First-principles data

We ran WC on a (100) slab of GeAs (space group I4mm) (slab thickness = 16.8 Å) (remark: doubtful: it includes the strain energy of another functional's geometry) and found that its surface energy is 0.73 J/m2. We ran PET-OMat-S (machine-learned potential) on RbLaSi4 (space group C222_1) and found that its elastic Debye temperature is 286.3 K. We ran SevenNet-l3i5 (machine-learned potential) on SnGe2SiO8 (space group Cmm2) and found that its energy of formation is -1.80 eV/atom. We ran SevenNet-0+D3(BJ) (machine-learned potential) on ordered Sn0.25Si0.75O2 (space group P2) and found that its transverse speed of sound in a polycrystal is 4.932 km/s and its elastic Debye temperature is 792.1 K. We ran r2SCAN+D4 on neutral Te on the S site (Te_S) in Cd3SSeTe (space group P3m1) (biaxial ε∥ = -1.5%, (0001) plane in the ordered lattice's basis, cell size 24 atoms, μi at pure-element values) (remark: doubtful: it includes the strain energy of another functional's geometry) and found that its defect formation energy is 0.74 eV. We ran LAK on a (0001) slab of Rh2S3 (space group R-3c) (slab thickness = 7.9 Å) and found that its ionization energy is 5.35 eV. When a (010) slab of monoclinic LaBO3 (slab thickness = 10.3 Å) is calculated with DFT (PBE), the mean distance to the nearest neighbour is 1.576 Å, the distance between the film's outermost nuclei is 9.687 Å and the shortest distance between two atoms is 1.363 Å. We ran DFT (PBE) on BaSrSnTiO6 (space group Pmm2) and found that its mean electronic relative permittivity is 4.915 and its long-wavelength refractive index (mean over directions) is 2.217. When WMo3Pt2Ag2 (space group Pm) is calculated with DFT (PBE) (remark: doubtful: it includes the strain energy of another functional's geometry), the energy of formation is 0.22 eV/atom. We ran DFT-LDA on ZrTiSe4 (space group P2/m) and found that its density of states within about 0.2 eV of the Fermi level is 0.239 states/eV per atom. When the (100) surface of InBi (space group P4/nmm) (14.9 Å film) is calculated with DFT (PBE), the surface energy is 0.39 J/m2. When a Se dopant on a P site (Se_P) (next to 3 B and 1 Ga) in GaBP2 (space group P3m1) (doped at 1 in 18, biaxially strained by +0.5% in the (0001) plane) is calculated with DFT (PBEsol) (remark: doubtful), the net spin moment of the cell is 0.329 μB and the largest spin moment on one atom is 0.024 μB. When Ta2Nb2BC (space group P-3m1) is calculated with DFT-LDA, the lattice constant a is 3.101 Å, the lattice constant c is 9.892 Å, the density is 11.50 g/cm³, the mean distance to the nearest neighbour is 2.196 Å and the shortest distance between two atoms is 2.174 Å. We ran r2SCAN meta-GGA on a Si dopant on a P site (Si_P) in 2H-AlP (1 out of 18) and found that its lattice constant a is 3.863 Å, its lattice constant c is 6.391 Å, its mean distance from the doped site to its 4 nearest neighbours is 2.430 Å and its change in volume per atom is 0.772 %. We ran DFT (PBE) on neutral Ir on the Fe site (Ir_Fe) in FeIrMn2 (space group Fm-3m) (supercell of 32 atoms) and found that its mean outward shift of the defect site's first shell of neighbours is 0.057 Å and its largest shift of a host atom is 0.057 Å. We ran DFT (PBEsol) on Ga5P4As (space group Cm) and found that its volume is 20.6 Å³/atom. We ran DFT-LDA on a sheet of ScAgP2S6 (space group P-31c) (2 layers) (remark: doubtful) and found that its hole mass (harmonic mean over directions) is 2.301 m_e. When a Zr dopant on a Hf site (Zr_Hf) in HfTa2C3 (space group I4/mmm) (x_Zr = 20%) is calculated with r2SCAN meta-GGA, the density of states within about 0.4 eV of the Fermi level is 0.279 states/eV per atom. We ran DFT (PBEsol) on a Bi dopant on a Te site (Bi_Te) in ordered SnS1.5Te0.5 (space group P3m1) (1 out of 4) (remark: doubtful: it includes the strain energy of another functional's geometry) and found that its substitution energy is 0.03 eV. We ran DFT (PBEsol) on W4Mo (space group R-3m) and found that its lattice constant a is 4.453 Å, its lattice constant c is 13.64 Å, its density is 17.68 g/cm³, its mean distance to the nearest neighbour is 2.727 Å and its shortest distance between two atoms is 2.727 Å. When a sheet of SnPtSe4 (space group P2/c) (2 layers) is calculated with HSE06 hybrid DFT, the theoretical smallest direct gap is 1.721 eV. When a (110) slab of Heusler FeCo2Ge (space group Fm-3m) (slab thickness = 6.0 Å) is calculated with DFT (PBEsol), the mean distance to the nearest neighbour is 2.402 Å, the distance between the film's outermost nuclei is 4.254 Å and the shortest distance between two atoms is 2.355 Å. When a sheet of Sn3H (with F for the outermost H) is calculated with DFT (PBEsol) (remark: doubtful: the k-points may have missed a band edge, or a crossing of bands), the electron affinity is 6.78 eV. When MnCoBi4 (space group P2/m) is calculated with SevenNet-l3i5 (machine-learned potential) (remark: doubtful: it relaxed to a cell whose proportions differ from the given one's by over 8%), the shear modulus (Hill average) is 18.51 GPa, the Young's modulus (Hill average) is 50.81 GPa and the highest zone-centre vibration of the computed cell is 195.5 cm⁻¹. When α′-CoFe is calculated with WC, the net moment is 2.27 μB/atom. As measured, CoFe (Pm-3m) has a saturation moment per atom of 2.42 μB (ordered alloy). When TiTaRu4Al2 (space group R-3m) is calculated with r2SCAN meta-GGA, the density of states within about 0.2 eV of the Fermi level is 0.535 states/eV per atom. We ran DFT (PBE) on a (100) slab of TiNbO4 (space group P-42_1m) (slab thickness = 7.2 Å) and found that its work function is 4.53 eV. When a (100) slab of FeMoAs2 (space group Pmn2_1) (slab thickness = 8.4 Å) is calculated with PET-OMat-S (machine-learned potential), the surface energy is 1.35 J/m2. When CsLaZnTe3 (space group Cmcm) is calculated with HSE06 hybrid DFT, the theoretical band gap is 2.34 eV. Experiment gives it a band gap of 2.12 eV (orthorhombic, approximate). When a Si dopant on a Sb site (Si_Sb) (next to 3 Ge and 1 Hg) in HgGeSb2 (space group R3m) (x_Si = 12.5%) is calculated with DFT-LDA (remark: doubtful: the k-mesh, or the interpolation on it, may be too coarse), the density of states within about 0.4 eV of the Fermi level is 0.297 states/eV per atom. We ran DFT (PBEsol) on a neutral Ga vacancy (V_Ga) (site 1 of 2) in InGa2Al3N6 (space group P3m1) (supercell of 36 atoms) and found that its mean outward shift of the defect site's first shell of neighbours is 0.240 Å and its largest shift of a host atom is 0.241 Å. We ran TPSS on neutral Ti on the Hf site (Ti_Hf) in HfTi2N3 (space group P-3m1) (supercell of 24 atoms) and found that its density of states within about 0.4 eV of the Fermi level is 0.391 states/eV per atom.